First-principles data

| Formula | Space group | Case | Method | Remark | Result | expt. |
|---|---|---|---|---|---|---|
| CdSnO3 | C2/m | +2% biaxial strain in the (010) plane, other dimensions held | PBEsol | - | strain-induced change in total energy 7.599 meV/atom; mean in-plane stress σ∥ (positive = tensile) 4.553 GPa | - |
| hexagonal GaMn3 | P63/mmc | - | PBEsol | not the ground state | density of states N(E) averaged over approximately EF ± 0.2 eV 1.629 states/eV per atom; spin polarization around the Fermi energy 58.02 %; largest on-site spin moment 1.169 Bohr magnetons | ordered moment 2.4 μB (D0_19, for Mn) |